Simulation summary

crystal, symmetry, functional, result
Cr3TeBr7, No. 156, r²SCAN+rVV10, calculated offset of the lowest direct gap above the band gap E_g in a free-standing single layer 0.19 eV; IP of the freestanding monolayer 6.63 eV; work function difference ΔΦ between the two faces of a free-standing layer 0.08 eV; calculated E_g(monolayer) − E_g(bulk) 0.20 eV; areal magnetization of an isolated monolayer 19.0 μB per nm²
O-AlNbTi2, -, r2SCAN, cell volume per atom 16.8 Å³ per atom